At the r2SCAN level, an orthorhombic Mg$_{3}$LaY$_{2}$Ir$_{3}$(010) slab [Amm2] (12.5 Å film) shows an E$_{vac}$ − E$_{F}$ of 2.99 eV.
Experiment gives Co (hcp, P63/mmc) a work function of 5 eV. At the r2SCAN level, a hexagonal cobalt metal(11$\bar{2}$0) slab [P6/mmm] (9.7 Å film) shows an E$_{vac}$ − E$_{F}$ of 4.91 eV.